First-principles data

hybrid DFT (HSE06) run on wurtzite CdS, bromine-for-sulfur substitution (Br_{S}), using elemental reference phases for the atomic chemical potentials (remark: not checked against measurements) finished: midgap formation energy = -0.35 eV, equilibrium charge state for a mid-gap Fermi level = 1 e, formation energy at the VBM for charge state +1 = -1.46 eV
optB88-vdW//rev-vdW-DF2 run on the reaction HCOOH* → COOH* + H* on Rh(111) precovered with 1.3 hfac per nm², 1.57 nm² cell, hfac: hexafluoroacetylacetonate (remark: the same calculation in rev-vdW-DF2 missed its lab check on clean surfaces' barriers) finished: activation energy from the adsorbed reactant = 0.53 eV, reverse activation barrier from the separately adsorbed products = 1.05 eV
r²SCAN+rVV10 run on clean GaN(0001)-2×2 with Ga adatoms, reaction AsH3(g) → AsH2* + H* (dissociative adsorption; AsH2 goes to the Ga rest atom and H to the Ga adatom) at an adatom and the nearest rest atom (bare Ga and bare Ga), 1.05 nm² cell finished: TS distance between the As and Ga atoms that become bonded = 2.46 Å, TS distance between the H and Ga atoms that become bonded = 2.08 Å, TS bond length of the As–H bond that is cleaved = 1.74 Å, lower bound on the TS imaginary frequency = 773 1/cm
r²SCAN (VASP) run on C (#227), aluminum replacing carbon at the intrinsic stacking fault on the (111) plane, q = 0, with its own carrier (heavy-doping limit), referenced to the same site in the bulk (remark: not checked against measurements) finished: relative energy of the site with local hexagonal stacking at a distance of 0.3 Å from the middle of the fault = -0.682 eV, relative energy of the site with local hexagonal stacking at a distance of 1.8 Å from the middle of the fault = -0.242 eV, segregation energy in a cubic-stacked layer 2.3 Å from the fault centre = -0.403 eV, segregation energy in a cubic-stacked layer 3.9 Å from the fault centre = 0.073 eV, segregation energy in a cubic-stacked layer 10.1 Å from the fault centre = 0.000 eV
hybrid DFT (HSE06) run on rutile (TiO₂), fluorine–aluminum defect pair (F_{O}–Al_{Ti}), charge -1, spin 1/2, about C1 symmetry, nucleus: O with 1 Al at 1.88 Å and 2 Ti at 1.89 to 1.98 Å, 1.98 Å from the atom with the most spin finished: ¹⁷O HFC principal value A_ii (lowest in magnitude) = 2.12 MHz, ¹⁷O A-tensor eigenvalue of intermediate magnitude = 2.77 MHz, ¹⁷O HFC principal value A_ii (greatest in magnitude) = 3.78 MHz, core spin-polarisation contribution to A_iso(¹⁷O) = -1.40 MHz
HSE06 on r²SCAN geometries run on non-crystalline In–Ga–Zn oxide with [In]:[Ga]:[Zn] = 3:1:1, O atom (bonded to 1 In, 1 Ga and 1 Zn; 3.93 Å from the defect) at interstitial H (charge -1; as a hydroxyl; nearest metals Ga at 2.4 Å, Zn at 2.5 Å, In at 2.6 Å, In at 2.8 Å and In at 2.9 Å) (remark: such values missed their lab check; a learned potential made the glass; it may ionize in a larger cell; metals trap two of the electrons, and in HSE06 such forms are almost never as stable as charge +1; includes a lasting rearrangement of the glass) finished: ¹⁷O quadrupolar coupling constant C_Q = -3.94 MHz
ωB97X-D3(BJ) run on the gas-phase silylation Ni(EtCp)2 + SiH4 → Ni(EtCp)(SiH3) + EtCpH, EtCpH: 1-ethylcyclopentadiene finished: Δ_rS(298 K, 1 bar) = 54.8 J/(mol K), ZPE correction to ΔH_rxn = 7.3 kJ/mol
optB86b-vdW on r²SCAN geometries run on Ta2N (P-31m), V migration by the vacancy mechanism, on Ta's site, paired with a vacancy of Ta (remark: the same calculation in r2SCAN missed its lab check) finished: activation energy of diffusion at a fixed vacancy concentration = 3.28 eV
DFT (r2SCAN) run on V (#229), tensile loading in the [111] direction, uniaxial stress state finished: transverse strain perpendicular to the loading direction and to [1-10] at 22.5% tensile strain = -6.9 %, transverse strain perpendicular to the loading direction and to [1-10] at 25% tensile strain = -7.3 %
DFT (r2SCAN) run on monoclinic HfO₂ (#14), zirconium–niobium defect pair (Zr_{Hf}–Nb_{Hf}), in the q = +1 charge state (remark: such values missed their lab check) finished: O 1s binding energy shift from the defect-free crystal in the initial-state approximation, for one atom 3.0 Å from the defect centre (lower value of 2 site types at this distance) = 0.27 eV, initial-state O 1s core-level binding energy shift relative to the pristine crystal for an atom 3.0 Å from the defect center (higher value of 2 inequivalent site types at that distance) = 0.71 eV, ΔE_B(O 1s) w.r.t. perfect bulk (initial-state approx., 1 atom, 3.1 Å from defect center) = 0.22 eV, ΔE_B(O 1s) w.r.t. perfect bulk (initial-state approx., 1 atom, 3.2 Å from defect center) = 0.53 eV, ΔE_B(O 1s) w.r.t. perfect bulk (initial-state approx., 1 atom, 3.7 Å from defect center) = 0.23 eV, ΔE_B(O 1s) w.r.t. perfect bulk (initial-state approx., 1 atom, 3.9 Å from defect center) = 0.23 eV
r²SCAN on r²SCAN+rVV10 geometries run on Ge(100)-(2×1), with one OH and one H on each dimer, and every OH on the same side of the row, Cl atom (in BCl2; bonded to B; one of 2 alike) of reacted BCl3 (split into BCl2HO (with OH from the slab, with no bond to the surface) and Cl (on Ge)), coverage 0.78 per nm² (remark: other products may be lower) finished: atoms-in-molecules (AIM) charge on Cl in the ground state = -0.72 e, net Bader charge of the core-ionized chlorine atom, core-hole charge included = 0.06 e, number of electrons gained by the adsorbate on core-hole formation from Bader analysis, which overestimates the charge transfer = 0.17, difference between the highest and lowest initial-state Cl 2p3/2 shifts of like atoms = 0.06 eV
hybrid DFT (HSE06) run on interstitial H near the interface of SiO₂ with Al₀.₂₅Ga₀.₇₅N of either polarity, SiO₂ on N-face Al₀.₂₅Ga₀.₇₅N(000-1), interface 2, 2.6 Å deep in the Al₀.₂₅Ga₀.₇₅N, 1 N neighbours for q = +1, 3 Al for q = -1 (remark: one site in one model; a metastable level; the H stays a proton, with its electrons on the stack's own atoms; its depth differs with its charge; this method missed its lab check; includes rebonding) finished: vertical CTL from q = -1 to q = 0 with respect to the Al₀.₂₅Ga₀.₇₅N VBM = 0.68 eV, relaxation energy after the vertical transition from charge -1 to 0 = 1.74 eV, configuration coordinate displacement ΔQ for the 0/-1 transition = 8.0 amu^½ Å
HSE06 on r²SCAN geometries run on amorphous In-Zn mixed oxide with a molar In-to-Zn ratio of 1:3, O atom (bonded to 3 In and 1 Zn at 2.10 to 2.26 Å), quenched sample no. 5, free of defects (remark: such values missed their lab check; a learned potential made the glass) finished: ¹⁷O quadrupolar coupling constant C_Q = -2.14 MHz
ωB97M-V//ωB97X-D3(BJ) run on gas-phase dissociation Ga(NMe2)⁺ → Ga + NMe2⁺ (rearranged) (remark: not checked against measurements) finished: dissociation energy at 0 K = 1.45 eV
r²SCAN+rVV10 run on Pca2₁ ZrO₂ with 12.5% Ho on cation sites, compensated by vacancies on 3.12% of O sites, fully relaxed, single Zr₂₈Ho₄O₆₂ SQS (remark: a more distorted form of the stress-free polar phase is lower) finished: mass density = 6.288 g/cc, effective polar optical phonon frequency = 288 1/cm
HSE06-D3(BJ)//r²SCAN+rVV10 with a ωB97M-V cluster correction run on Ge(001)-(2×1) with all other surface sites capped by H, reaction Si3H8(g) → SiH(SiH3)2* + H* (dissociative adsorption; SiH(SiH3)2 goes to the Ge atom and H to the Sn atom) at the two atoms of one dimer (bare Ge and bare Sn), lateral cell area of 2.56 nm² (remark: r2SCAN+rVV10 missed its lab check on barriers; a lower path may exist) finished: activation barrier relative to the adsorbed state = 1.24 eV, E_TS − E(separated reactants) = 0.47 eV, reverse barrier = 2.39 eV, overall reaction barrier, maximum energy rise from any state to a subsequent state = 1.24 eV
PBEsol ΔSCF on HSE06 geometries run on SiO2 on 4H-SiC(1-100), O atom (bonded to 1 C at 1.46 Å and 1 Si at 1.66 Å with an angle of 108°; 6.2 Å from the defect's centre; 1.0 Å into the amorphous SiO2 from the interface) at interstitial H (charge +1; 1.3 Å into the amorphous SiO2 from the interface) in a stack (remark: atoms' shifts narrowly missed their lab check; one small model of the interface) finished: O 1s core-level shift relative to the same atom in the defect-free structure = 0.28 eV, O 1s binding-energy shift excluding final-state screening, vs. the same atom with no defect = 0.29 eV, final-state component of the O 1s CLS vs. the same atom in the defect-free cell = -0.01 eV
PBEsol ΔSCF on r²SCAN+rVV10 geometries run on clean hexagonal La₂O₃(0001), surface O atom (bonded to 3 La, and to C of the adsorbate; 0.4 Å above the adsorbate-free surface's top heavy atom) beside intact adsorbed hexafluoroacetylacetone (enol), adsorbed at a surface density of 0.83 × 10¹⁴ per cm² (remark: its lab check passed, but had no case like this; a little less sure, as it converged slowly) finished: E_B(O 1s) (adsorbate-free surface E_vac = 0, calibrated to one experimental line) = 535.80 eV
DFT (r2SCAN) run on InSb (F-43m), in shear on (111) along [1-10], other stresses relaxed finished: initial shear modulus = 17.8 GPa
PBEsol on r²SCAN geometries run on single interstitial Ir atom in a-Y₂O₃, Fermi level at the middle of the band gap (remark: not checked against measurements; a learned potential made the glass) finished: thermodynamically stable charge state = 1 e
PBEsol on r²SCAN+rVV10 geometries run on a free-standing (-111) film of 6 cation layers cut from monoclinic (P21/c) HfO2, bare, doped with 2 Dy for Hf and 1 O vacancy per 44 Å² cell, dopants in the second cation layer (remark: not checked against measurements; includes a move of the O vacancy to the surface) finished: solution energy per Dy, taking up bixbyite Dy₂O₃ and giving off monoclinic HfO₂ = 0.259 eV per Dy, E_vac offset change vs. undoped film (dopant-side face − far face) = -0.38 eV
TASK on r²SCAN geometries run on heavily Se-doped GaAlAs₂ (P-4m2) with 1.56% substitution on the As sublattice (3.4×10²⁰ cm⁻³), long-range-ordered alloy, regularly spaced neutral dopants, constrained to the pristine r2SCAN cell, no SO coupling (remark: the same calculation in HSE06 missed its lab check) finished: calculated bandgap shift upon doping, measured between the host-like band edges = -0.018 eV
ωB97X-D3(BJ) run on gaseous Sn(dmae)2⁺, doublet, cation of: bis(2-dimethylaminoethoxo)tin finished: zero-point energy = 8.001 eV
r²SCAN on r²SCAN+rVV10 geometries run on (101)-oriented α-cristobalite SiO₂ with surface concentrations of 2.4 × 10¹⁴ OSi(CH3)3/cm² and 2.4 × 10¹⁴ OH/cm², surface Si atom (bonded to O and 2 C, and to O of the adsorbate; 1.2 Å below the adsorbate-free surface's top heavy atom) beside reacted trifluoroacetylacetone (enol) (turned into C6H8F3O2 (with CH3 from the slab, on Si)), adsorbed at a surface density of 0.61 × 10¹⁴ per cm² (remark: one of several forms of this termination; other products may be lower) finished: atoms-in-molecules (AIM) charge on Si in the ground state = 3.00 e, net Bader charge of the core-ionized silicon atom, core-hole charge included = 2.58 e
r²SCAN+rVV10 on r²SCAN geometries run on Si(111):H (one H per top Si atom) after exchange of 7.8 H per nm² for Cl, one impact of a neutral 25 eV Ar atom, normal-incidence trajectory, lateral offset 1.72 Å from Cl (2.1 Å above top) and 1.72 Å from Si (at top), T = 0 K, evaluated when the force on the projectile is greatest (remark: not checked against measurements; one trajectory, not a mean) finished: P.E. w.r.t. the resting slab and a non-interacting projectile = 5.38 eV
r²SCAN ΔSCF run on amorphous In-Ga oxide (In:Ga = 1:5), O atom (neighbours Ga at 1.87 Å (which has 4 O), Ga at 1.88 Å (5 O), Ga at 1.90 Å (3 O); 2.64 Å from the defect) at interstitial H (charge -1; as H on metal; nearest metals Ga at 1.5 Å, Ga at 3.0 Å, Ga at 3.0 Å, Ga at 3.2 Å and Ga at 3.3 Å) (remark: not checked against measurements; a learned potential made the glass; usually not the lowest form at this charge; without the cell's charged background, about 0.2 eV higher per unit of positive charge) finished: O 1s core-level binding energy shift relative to the O average in the defect-free film = 0.08 eV
r²SCAN with HSE06 band edges run on ordered Mg₀.₂₅Zn₀.₇₅Se (#215), iridium-for-zinc substitution (Ir_{Zn}), alloy with ordered site occupancies (remark: such peaks were too low in GaN) finished: emission maximum assuming radiative electron capture by a center of charge +1 = 1.36 eV
r²SCAN+rVV10 run on TiSi₂O₆ in the amorphous state, one CH4 molecule, at one cell's bottleneck, in a ring of 2 Ti, 5 Si and 7 O atoms, centred 1.8 Å from the nearest atom of the undisturbed glass, closest contact H to O 1.99 Å, at the transition state (remark: a learned potential made the glass; bonds of the glass change; a lower path may be missing) finished: highest harmonic normal-mode frequency of the gas species with the glass network fixed = 3360 1/cm, harmonic vibrational frequency of the guest's 2nd highest mode with the glass atoms frozen = 3160 1/cm, 3rd highest harmonic vibrational wavenumber of the guest in the rigid glass = 3120 1/cm, rigid-host harmonic frequency ω of guest mode 4 (in descending order of frequency) = 2990 1/cm, rigid-host harmonic frequency ω of guest mode 5 (in descending order of frequency) = 1590 1/cm, rigid-host harmonic frequency ω of guest mode 6 (in descending order of frequency) = 1520 1/cm
DFT (PBEsol) run on Cl diffusion along the Σ13 (320)[001] symmetric tilt grain boundary in fcc Cu (remark: the same calculation in r2SCAN missed its lab check; may depend on the cell's width) finished: change in diffusion activation energy from bulk to boundary (direction of lowest activation energy) = -0.42 eV, lowest grain-boundary diffusion activation energy relative to bulk, including the segregation energy = -1.53 eV
DFT (r2SCAN) run on a-InGaZnO₄ (cooling rate 3 K/ps), O atom (neighbours Ga at 1.80 Å (which has 4 O), Zn at 1.96 Å (4 O), Zn at 1.99 Å (5 O); 3.98 Å from the defect) at an O vacancy holding one H (charge -1; as H on metal; the missing O was bonded to 2 In and 2 Zn; nearest metals In at 1.7 Å, Zn at 1.9 Å, In at 2.1 Å, Zn at 2.4 Å and Ga at 3.4 Å) (remark: such values missed their lab check; a learned potential made the glass; it may ionize in a larger cell; metals trap two of the electrons, and in HSE06 such forms are almost never as stable as charge +1) finished: ¹⁷O quadrupolar coupling constant C_Q = -4.61 MHz, EFG asymmetry parameter η = 0.86
G0W0@ωB97X-D3(BJ)//ωB97X-D3(BJ) run on gaseous Ir(NH2)3, name: triamidoiridium (remark: not checked against measurements) finished: IE of occupied level 7, numbered from the top with degenerate levels merged = 16.5 eV, IE of occupied level 8, numbered from the top with degenerate levels merged = 26.1 eV
DFT (PBEsol) run on Mo substituting for Ru at the coincidence interface of RuAl(110) with Ta-terminated WC-type TaN(0001), one solute atom per 1.51 nm², matched at 6:10 surface cells, rotated by 24.7°, TaN strained by 1.6% and -0.5% (remark: the same calculation in r2SCAN missed its lab check; an idealized interface, with no sites tried inside the TaN; the conductor would break within itself first) finished: effect of solute on work of separation, per solute atom, Rice-Wang (positive = cohesion-enhancing, negative = embrittling), RuAl-side fracture surface carrying the solute = -0.79 eV